Computed values

According to r²SCAN+rVV10 with HSE06 band edges, the MgI2/HfNCl vdW heterojunction has a conduction-band offset (MgI2 minus HfNCl) of 1.63 eV.
At the r²SCAN+rVV10 with HSE06 band edges level, the LaOI/Bi2Se3 vdW heterojunction shows a conduction-band offset (LaOI minus Bi2Se3) of 2.90 eV.
According to r²SCAN+rVV10 with HSE06 band edges, the MoxW1−xSe2 (x = 0.5)/WSTe vdW heterojunction has a conduction-band offset (Mo0.5W0.5Se2 minus WSTe) of -0.630 eV.
At the r²SCAN+rVV10 with HSE06 band edges level, the arsenene/Sb2Te3 vdW heterojunction shows a conduction-band offset (arsenene minus Sb2Te3) of 0.936 eV.
At the r²SCAN+rVV10 with HSE06 band edges level, the GeI2/PtSTe vdW heterojunction shows a conduction-band offset (GeI2 minus PtSTe) of 0.150 eV.
According to r²SCAN+rVV10 with HSE06 band edges, the ZrNBr/TiNBr vdW heterojunction has a conduction-band offset (ZrNBr minus TiNBr) of 0.943 eV.
At the r²SCAN+rVV10 with HSE06 band edges level, the LaOBr/BiI3 vdW heterojunction shows a conduction-band offset (LaOBr minus BiI3) of 2.28 eV.
At the r²SCAN+rVV10 with HSE06 band edges level, WSTe on Mo0.25W0.75Se2 shows a conduction-band offset (WSTe minus Mo0.25W0.75Se2) of 0.559 eV.
According to r²SCAN+rVV10 with HSE06 band edges, the PtSe2/WSeTe vdW heterojunction has a conduction-band offset (PtSe2 minus WSeTe) of -0.784 eV.
At the r²SCAN+rVV10 with HSE06 band edges level, the In2Se3-tet/HfS2 vdW heterojunction shows a conduction-band offset (In2Se3-tet minus HfS2) of 0.819 eV.
At the r²SCAN+rVV10 with HSE06 band edges level, the PbFI/SnS2 vdW heterojunction shows a conduction-band offset (PbFI minus SnS2) of 0.797 eV.
According to r²SCAN+rVV10 with HSE06 band edges, the GeBi2Te4/HfS2 vdW heterojunction has a conduction-band offset (GeBi2Te4 minus HfS2) of 0.0613 eV.
According to r²SCAN+rVV10 with HSE06 band edges, the MoxW1−xS2 (x = 0.5)/MoSe2 vdW heterojunction has a conduction-band offset (Mo0.5W0.5S2 minus MoSe2) of -0.217 eV.
According to r²SCAN+rVV10 with HSE06 band edges, the Cu2WS4/MoSi2N4 vdW heterojunction has a conduction-band offset (Cu2WS4 minus MoSi2N4) of -0.314 eV.
According to r²SCAN+rVV10 with HSE06 band edges, the PdS2/ZrSSe vdW heterojunction has a conduction-band offset (PdS2 minus ZrSSe) of 0.898 eV.
At the r²SCAN+rVV10 with HSE06 band edges level, the MoxW1−xS2 (x = 0.5)/MoSTe vdW heterojunction shows a conduction-band offset (Mo0.5W0.5S2 minus MoSTe) of -0.691 eV.